First-principles data

O interstitial near the o-HfO2(100)/a-SiO2 interface, 1.3 Å into the amorphous SiO2 from interface 1, bonded to 1 O + 1 Si at charge 0, bonded to 1 Hf + 1 Si at charge -2 by hybrid DFT (HSE06) (remark: one site in one model) => net spin moment, q = 0 0.00 μ_B, shortest bond distance from the O atom, to a neighboring O, charge state 0 1.42 Å, IAO atomic charge of O for the defect in charge state 0 -0.45 e
interstitial H near the interface of SiO2 on Si(111), 9.0 Å into the Si from interface 2, bonded to 2 Si at charge +1, bonded to 1 Si at charge -1 by hybrid DFT (HSE06) (remark: one site in one model) => net spin moment, q = +1 0.00 μ_B, nearest-neighbor distance of the H atom, to Si, charge state +1 1.593 Å, IAO atomic charge of H for the defect in charge state +1 -0.12 e
one F atom on free-standing monolayer h-BN with a four-atom hole (one N and its three neighbours) whose 6 rim atoms are replaced by O, position: landing site by RPBE-D3(0) on r2SCAN+rVV10 geometries => total magnetic moment 1 μ_B
single Cu atom adsorbed on a suspended h-BN monolayer by hybrid DFT (HSE06) (remark: such sites, shapes and spins missed their lab check) => net spin magnetic moment (q = -1) 0.0 μ_B, nearest-neighbor Cu–B distance in charge state -1 2.22 Å, q_Bader(Cu), charge state -1 -0.50 e
N2-for-S substitution in a suspended 2H-WS2 monolayer by hybrid DFT (HSE06) (remark: the same atoms are lower as another defect; such sites, shapes and spins missed their lab check) => net spin magnetic moment (q = +1) 1 μ_B, net spin magnetic moment (q = 0) 2 μ_B, net spin magnetic moment (q = -1) 1 μ_B
oxygen vacancy after addition of 2 H in the near-interface region of Al2O3 (amorphous) on In2O3(001) (bixbyite), depth in a-Al2O3 = 1.2 Å, relative to interface 1 by hybrid DFT (HSE06) (remark: one site in one model) => net spin moment, q = +2 0.00 μ_B
Co_Mo defect in a free-standing 2H-MoS2 monolayer by hybrid DFT (HSE06) (remark: such sites, shapes and spins missed their lab check) => net spin magnetic moment (q = 0) 3 μ_B, nearest-neighbor Co–S distance in charge state 0 2.39 Å, q_Bader(Co), charge state 0 0.89 e, net spin magnetic moment (q = -1) 4 μ_B, nearest-neighbor Co–S distance in charge state -1 2.41 Å, q_Bader(Co), charge state -1 0.92 e
near-interface N dangling bond back-bonded to two Al and one Ga for Si3N4 on polar Al0.25Ga0.75N faces, in the Al0.25Ga0.75N, 1.0 Å away from interface 2 with Si3N4, nitrogen face (000-1) by hybrid DFT (HSE06) (remark: one site in one model) => net spin moment, q = 0 1 μ_B, nearest-neighbor distance of the N atom, to Al, charge state 0 1.882 Å, IAO atomic charge of N for the defect in charge state 0 -0.69 e, highest Hirshfeld atomic spin density, on N, q = 0 0.72 μ_B
interstitial H near the interface of SiO2 on the polar faces of 4H-SiC, 0.3 Å into the amorphous SiO2 from interface 2, the C face, (000-1), of 4H-SiC against SiO2, bonded to 1 C + 1 Si at charge +1, bonded to 1 Si at charge -1 by hybrid DFT (HSE06) (remark: one site in one model) => net spin moment, q = 0 1 μ_B, nearest-neighbor distance of the H atom, to C, charge state 0 1.085 Å, IAO atomic charge of H for the defect in charge state 0 0.19 e, highest Hirshfeld atomic spin density, on Si, q = 0 0.64 μ_B
oxygen vacancy (V_O) close to the interface between amorphous Al2O3 and amorphous SiO2, at a depth of 1.7 Å in amorphous SiO2 from interface 1, 2-fold coordinated by Si by hybrid DFT (HSE06) (remark: one site in one model) => net spin moment, q = +1 1 μ_B, shortest Si-Si distance across the vacancy in charge state +1 3.86 Å, highest Hirshfeld atomic spin density, on Si, q = +1 0.66 μ_B
interstitial O near the interface of amorphous Al2O3 on amorphous InGa3Zn2O8, 2.9 Å into the amorphous Al2O3 from interface 2, bonded to 2 O at charge +2, bonded to 3 Al at charge -2 by hybrid DFT (HSE06) (remark: one site in one model) => net spin moment, q = +1 1 μ_B, shortest bond distance from the O atom, to a neighboring O, charge state +1 1.301 Å, IAO atomic charge of O for the defect in charge state +1 -0.12 e, highest Hirshfeld atomic spin density, on O, q = +1 0.54 μ_B
lone CH4 molecule on substrate-free graphene with a C6 ring vacancy whose 6 perimeter carbon sites are occupied by oxygen, physisorbed configuration by r2SCAN+rVV10 => total magnetic moment 0.00 μ_B